DFT results

Calculations on CoZnSi (#11) with MACE-MPA-0 (machine-learned potential) yield a lowest zone-center optical phonon frequency (negative if imaginary) of 97.86 1/cm. With r2SCAN, we obtain for alpha-tin monosulfide (+2% uniaxial strain along [001]) a lowest zone-center optical phonon frequency (negative if imaginary) of 38.49 1/cm, a Tr(κL)/3 at 300 K of 2.694 W m-1 K-1 and a κl,avg (300 K, no isotope scattering) of 2.773 W m-1 K-1. When unstrained SnS (Pnma) is measured, the thermal conductivity is 3.03 W/(m K) (single crystal, 298 K, lattice part, before Se alloying). Calculations on MgCdSSe (#156) with PBEsol yield a lowest zone-center optical phonon frequency (negative if imaginary) of 26.70 1/cm. Calculations on Ta2MoCB2 (#6) with PBEsol yield a lowest zone-center optical phonon frequency (negative if imaginary) of 129.5 1/cm, a λe-ph of 0.421 and a conduction-electron mean free path at 300 K of 4.848 nm. Calculations on AgInSn2 (#123) (+2.25% shear strain between [100] and [001]) with HISS yield a lowest zone-center optical phonon frequency (negative if imaginary) of 25.74 1/cm. With r2SCAN, we obtain for Co5Al4Sn (#123) a lowest zone-center optical phonon frequency (negative if imaginary) of 77.99 1/cm. With PBEsol, we obtain for Cs2RbTlF4 (#10) a lowest zone-center optical phonon frequency (negative if imaginary) of -30.95 1/cm, a relative permittivity εr (electronic contribution, averaged over directions) of 2.716 and a directionally averaged long-wavelength refractive index of 1.648. With HSE06, we obtain for BaGa2Sb (#99) a lowest zone-center optical phonon frequency (negative if imaginary) of 67.60 1/cm. With PBEsol, we obtain for Cd2AgGaTe4 (#121) (on the lattice of Mg2AgGaTe4) a lowest zone-center optical phonon frequency (negative if imaginary) of 30.63 1/cm. Calculations on RbAsCl3F (#1) with PBEsol yield a lowest zone-center optical phonon frequency (negative if imaginary) of 44.37 1/cm, a relative permittivity εr (electronic contribution, averaged over directions) of 2.751 and a directionally averaged long-wavelength refractive index of 1.659. With PBEsol, we obtain for CsCa2TaO5 (#71) a lowest zone-center optical phonon frequency (negative if imaginary) of 84.90 1/cm, a relative permittivity εr (electronic contribution, averaged over directions) of 4.279 and a directionally averaged long-wavelength refractive index of 2.068. With vdW-DF2, we obtain for Ca2SrCl6 (#189) a lowest zone-center optical phonon frequency (negative if imaginary) of -83.53 1/cm. Calculations on HfPtS4 (P-3m1) (-2% biaxial strain in the (0001) plane) with r2SCAN+D3(BJ) yield a lowest zone-center optical phonon frequency (negative if imaginary) of 26.82 1/cm. With r2SCAN, we obtain for Y2ScNa3O6 (#12) (on the lattice of Y2ScCu3O6) a lowest zone-center optical phonon frequency (negative if imaginary) of -201.9 1/cm, a relative permittivity εr (electronic contribution, averaged over directions) of 3.521 and a directionally averaged long-wavelength refractive index of 1.876. Calculations on K2InBiCl6 (R3) with SevenNet-l3i5 (machine-learned potential) yield a lowest zone-center optical phonon frequency (negative if imaginary) of 40.56 1/cm. Calculations on Nb2Ni3RhAl6 (I4mm) (at 10 GPa) with r2SCAN yield a lowest zone-center optical phonon frequency (negative if imaginary) of 139.1 1/cm. With SevenNet-0+D3(BJ) (machine-learned potential), we obtain for Cd2HgBe2Se5 (#160) (on the lattice of Cd2HgBe2S5) a lowest zone-center optical phonon frequency (negative if imaginary) of -39.29 1/cm. Calculations on scandium iodide (#148) with LDA yield a lowest zone-center optical phonon frequency (negative if imaginary) of 45.66 1/cm. Calculations on SnIn2S2Te2 (#160) with rVV10 yield a lowest zone-center optical phonon frequency (negative if imaginary) of -27.69 1/cm. With r2SCAN, we obtain for MoNiCu (I4mm) a lowest zone-center optical phonon frequency (negative if imaginary) of 161.8 1/cm. With PET-MAD-S 1.6 (machine-learned potential), we obtain for Cd2Mg2S3Se (#25) a lowest zone-center optical phonon frequency (negative if imaginary) of 46.91 1/cm. Calculations on Ta2NiAl3 (#166) with PBEsol yield a lowest zone-center optical phonon frequency (negative if imaginary) of 124.4 1/cm, a phonon contribution to the basal-plane electrical resistivity at 300 K of 26.24 micro-ohm cm, a c-axis ρe-ph at 300 K of 18.61 micro-ohm cm, a λe-ph of 0.237 and a conduction-electron mean free path at 300 K of 7.230 nm. With MACE-MPA-0 (machine-learned potential), we obtain for PbRuTeO6 (#149) a lowest zone-center optical phonon frequency (negative if imaginary) of 67.72 1/cm. With r2SCAN, we obtain for Pd2B (#12) a lowest zone-center optical phonon frequency (negative if imaginary) of 97.39 1/cm.